At the r2SCAN+rVV10 level, a slab model of the orthorhombic Pbcn HfO2 (111) surface (free-standing, 5 cation layers) (orientation referred to a 4.9 Å × 5.7 Å × 5.2 Å cell, in-plane strain εxx = εyy = -1.5%, uncovered faces) (remark: not checked against measurements; it may have no barrier to the lower form; only metastable) shows a mean bond length in cation layer 1 (counted from the face with the higher vacuum level) of 2.072 Å, a mean bond length in cation layer 2 (counted from the face with the higher vacuum level) of 2.082 Å, a mean bond length in cation layer 3 (counted from the face with the higher vacuum level) of 2.089 Å, a mean bond length in cation layer 4 (counted from the face with the higher vacuum level) of 2.106 Å and a mean bond length in cation layer 5 (counted from the face with the higher vacuum level) of 2.091 Å.
According to HSE06-D3(BJ) on r2SCAN+rVV10 geometries, a bilayer of GaSe-type GaInSe2 (Se-In-Ga-Se from the bottom) on SnSe2 in AbC CbbC stacking (stacking listed bottom to top, anions in uppercase, layers strained to a common in-plane lattice constant) (remark: not checked against measurements) has an electrostatic potential step (vacuum above minus below) of 276.8 mV.
At the r2SCAN on r2SCAN+rVV10 geometries level, a surface Ti atom (bonded to 5 N, and to Cl of the adsorbate; 0.1 Å above the adsorbate-free surface's top heavy atom) beside the adsorbed product of the step ZrCl4 → ZrCl3* + Cl* on bare TiN(100) surface (areal coverage of 0.86 per square nanometer) (remark: the product may have lower forms) shows a Bader charge of Ti (ground state) of 1.94 e and a Bader charge of Ti (with the core hole, counting its charge) of 1.56 e.
According to r²SCAN, a Ga atom (bonded to 4 O; to 5 O without the defect; 2.50 Å from the defect) at interstitial H (charge -1; as a hydroxyl; nearest metals Ga at 2.3 Å, Ga at 2.3 Å, Ga at 2.4 Å, Ga at 2.5 Å and Ga at 2.9 Å) in Ga2O3 in the amorphous phase (remark: not checked against measurements; a learned potential made the glass; metals trap two of the electrons; includes a lasting rearrangement of the glass; without the cell's charged background, about 0.2 eV higher per unit of positive charge; with the core hole its sign may differ) has an initial-state Ga 1s binding-energy shift (relative to its element's mean in the defect-free film) of 0.08 eV and an initial-state Ga 1s binding-energy shift (relative to the same atom without the defect) of 0.21 eV.
According to r2SCAN+rVV10 on rev-vdW-DF2 geometries, an ordered monolayer of the alcohol C18H38O (R-OH → RO* + H*, R = octadecyl, H* on a surface anion) on bare AlN(10-10) surface (remark: not checked against measurements; a small difference, which magnifies errors) has a reaction energy per added molecule (on going from 2.59 to 3.24 per nm², negative if favourable) of -4.5 eV and a reaction energy per added molecule (on going from 3.24 to 4.32 per nm², negative if favourable) of -5.0 eV.
At the ωB97X-D3(BJ) level, the transition state of the gas-phase protolysis Rh(C2H4)2Cp + CH3C(O)OH → Rh(CH3C(O)O)(C2H4)2 + CpH (reaction path with spin multiplicity 1) shows a H-C distance (forming bond) of 1.40 Å and a H-C Mayer bond order (forming bond) of 0.48.
According to r²SCAN, a freestanding [110]-oriented nanowire, 2 nm in diameter, of tetragonal MoSi2 in I4/mmm (106-atom Mo36Si70 repeat unit) (remark: this method missed its lab check on elements' work functions; magnetic here, unlike the bulk, perhaps spuriously) has a work function of 4.36 eV.
According to r2SCAN+rVV10, the band of the antisymmetric W-F stretch of F bonded to Ru and W (the lower in wavenumber of 2 such; one mode per cell) at the reacting site after the step WF6 → WF5* + F* on bare Ru(0001) (1.0 nm² cell) (remark: such values missed their lab check in r2SCAN+rVV10; the product may have lower forms) has a harmonic wavenumber of 411 cm-1.
According to LC-ωPBE-D3(BJ)/SMD//B3LYP-D4, Si–C bond cleavage in the low-k organosilicate cluster model Si(OH)2F–CH3 by OH⁻ with N(CH3)4⁺ in aqueous solution (associative reaction path, 1 M etchant as a preformed complex, 3 added explicit waters) (remark: this method missed its lab check; the change with temperature is unreliable; B3LYP-D4 and ωB97M-V disagree, so the saddle may be misplaced) has a log10 of the Eyring rate per bond in s⁻¹ (80 °C, 1 mol/L of preassociated etchant) of -7.6.
At the r2SCAN+rVV10 level, ZnEt2 adsorbed on Ge(111), with one Cl on each top Ge atom (molecular adsorption, coverage 0.80 nm⁻²) (remark: at best metastable, as a reacted form is lower in r2SCAN+rVV10) shows a net Bader charge on the adsorbate of 0.01 e and a vacuum level shift on adsorption of 0.03 eV.
At the r2SCAN + harmonic transition-state theory level, a Ge dangling bond (backed by two Si and one Ge) near the interface of SiO2 on relaxed Si0.5Ge0.5(001) (0.5 Å into the Si0.5Ge0.5 from interface 2, total charge +1, reaction: Ge-H → bare Ge + H in a nearby bond) (remark: one path at one site in one model; the products have a lower arrangement; only H's modes are counted; no tunnelling; the same calculation in HSE06 missed its lab check) shows a kinetic isotope effect on the reverse rate, hydrogen over deuterium (at 125 °C) of 1.9 and a kinetic isotope effect on the reverse rate, hydrogen over deuterium (at 400 °C) of 1.6.
At the r2SCAN+rVV10 level, the band of the O-H stretch of hydrogen-bonded OH bonded to Si (one mode per cell) at the reacting site after the step O-H* + SiMe3Cl → O-SiMe2Cl* + CH4 on amorphous SiO2 with 4.1 OH per nm² (1.5 nm² cell) (remark: one small patch, and a learned potential made the glass; the product may have lower forms) shows a mean length of the stretching bonds of 0.972 Å, a Cartesian force constant between the bond's two atoms (along the bond) of 44.1 eV/Å² and a hydrogen-bond length from H to Cl of 2.22 Å.
According to r2SCAN on r2SCAN+rVV10 geometries, a (0001) slab in vacuum with 6 cation layers cleaved from bulk wurtzite ZnO (space group P6_3mc) (2 by 2 cell, the positive face taking up 3 F⁻ and the negative face the same number of H⁺ for every 36 Å²) (remark: not checked against measurements; unsure, as the film's gap is nearly or fully closed in r2SCAN+rVV10; includes the effect of the field from its faces' net charge; the bare film is only metastable) has an energy change from the bare film (per pair of charges put on the faces, taking up HF, negative if favorable) of -1.909 eV.
According to HSE, lithium at the magnesium position next to nitrogen at the oxygen position (Li_Mg–N_O) in rock-salt MgO (charge +1, spin 1/2, about C1 symmetry, nucleus: O with 1 N at 1.44 Å, 1 Li at 1.92 Å and 3 Mg at 1.99 to 2.28 Å, 1.44 Å from the atom with the most spin) (remark: this charge is never the stable one) has a principal ¹⁷O hyperfine value (smallest in size) of 10.3 MHz, a principal ¹⁷O hyperfine value (middle in size) of 13.6 MHz, a principal ¹⁷O hyperfine value (largest in size) of -68.4 MHz and a core-polarization part of the isotropic ¹⁷O hyperfine coupling of 19.9 MHz.
According to r2SCAN molecular dynamics, one impact of a neutral 25 eV Ne atom on free monolayer of h-BN (incident along the normal, aimed at a point 0.1 Å from the highest B atom, on a line that passes 0.10 Å from B at the top and 1.38 Å from N at the top, slab at 0 K, depths below the host's highest atom, negative above it) (remark: one trajectory, not a mean) has a kinetic energy of the projectile (at 49.7 fs) of 1.76 eV.
According to r2SCAN + T-matrix and Boltzmann transport, W on Ga's site in zinc-blende GaAs in F-43m (neutral, 1 unpaired electron, 1e20 defects/cm³) (remark: this method missed its lab check; leaves out scattering by the defect's spin or reorientation; rough, as the forces aren't linear in the displacement; the force constants are rough; sensitive to a small gap between the defect's levels) has a lattice thermal conductivity at 300 K (free paths limited by boundaries to 20 nm) of 5.64 W/(m K), a lattice thermal conductivity at 300 K (free paths limited by boundaries to 100 nm) of 10.9 W/(m K) and a lattice thermal conductivity at 300 K (free paths limited by boundaries to 1000 nm) of 18.1 W/(m K).
According to RPBE on r2SCAN geometries, rhenium at the osmium position (Re_Os) in cubic AlOs in Pm-3m (remark: not checked against measurements) has a solution energy (against bulk Re and bulk Os) of 0.70 eV.
According to RPBE on r2SCAN geometries, copper diffusing by the vacancy mechanism in hexagonal NbSi2 in P6222 (replacing silicon, with a silicon-site vacancy as its partner) (remark: not checked against measurements) has a solute-vacancy binding energy (positive if they attract) of -0.08 eV.
At the r²SCAN level, interstitial Ni in GaAl3P4 in P-43m (an ordered alloy) shows a distance from the Ni atom to its nearest neighbour, P (charge +2) of 2.33 Å and a distance from the Ni atom to its nearest neighbour, P (charge +1) of 2.34 Å.
At the r2SCAN+rVV10//rev-vdW-DF2 level, Ir(CH2CHCH2)3 adsorbed on Ir(111) precovered with 5.6 NH per nm² (1.61 nm² cell) (remark: the same calculation in rev-vdW-DF2 missed its lab check on clean surfaces; the layer has a lower arrangement that the search missed; the search may have missed a lower arrangement of the layer; it binds differently on the clean surface) shows a change in adsorption energy from the clean surface (positive if weaker) of 0.76 eV.
At the PBEsol on HSE06 geometries level, Ge on La's site next to Ge on La's site in hexagonal La2O3 in P-3m1 (charge -1, spin 1/2, about C1 symmetry, nucleus: O with 4 La at 2.30 to 2.56 Å, part of the defect, 3.38 Å from the atom with the most spin) (remark: this charge is never the stable one) shows an isotropic ¹⁷O hyperfine coupling a of -0.25 MHz, an axial ¹⁷O hyperfine coupling b (A∥ = a + 2b) of -0.24 MHz, a quadrupole coupling eQVzz/h of ¹⁷O of -1.11 MHz and a net spin on the atom (in its Voronoi cell) of 0.001 electrons.
At the harmonic transition-state theory on optB88-vdW//rev-vdW-DF2 level, the reaction AlH3(N(CH3)3)* → AlH2(N(CH3)3)* + H* on Al/Co-terminated CoAl(110) precovered with 6.6 CO per nm² (periodic surface cell of 0.91 square nanometres) (remark: the same calculation in rev-vdW-DF2 missed its lab check on clean surfaces' barriers; the saddle has no imaginary mode on a rigid slab; may be too fast, as any rise to the separated fragments isn't counted) shows a log10 of the forward rate constant in s⁻¹ (200 °C) of 2.9, a log10 of the forward rate constant in s⁻¹ (300 °C) of 4.6, a log10 of the forward rate constant in s⁻¹ (400 °C) of 5.8 and a log10 of the reaction probability per collision from the gas (300 °C, if the layer doesn't block it) of 0.0.
According to r2SCAN+rVV10, OH adsorbed on hydroxylated monoclinic ZrO2(001), with 7.5 bridging OH per nm² (coverage 0.93 per nm², intact) (remark: not checked against measurements) has an adsorption energy (negative if bound) of -1.43 eV.
At the r²SCAN level, an O atom (bonded to 1 In and 2 Zn; 3.26 Å from the defect) at interstitial H (charge -1; as a hydroxyl; nearest metals Zn at 2.2 Å, In at 2.4 Å, Zn at 2.4 Å, Zn at 2.7 Å and Zn at 3.0 Å) in amorphous mixed oxide of indium, gallium and zinc in the atomic proportions 1:1:2 (remark: not checked against measurements; a learned potential made the glass; it may ionize in a larger cell; metals trap two of the electrons, and in HSE06 such forms are almost never as stable as charge +1; without the cell's charged background, about 0.2 eV higher per unit of positive charge; with the core hole its sign may differ) shows an initial-state O 1s binding-energy shift (relative to its element's mean in the defect-free film) of -0.48 eV and an initial-state O 1s binding-energy shift (relative to the same atom without the defect) of 0.01 eV.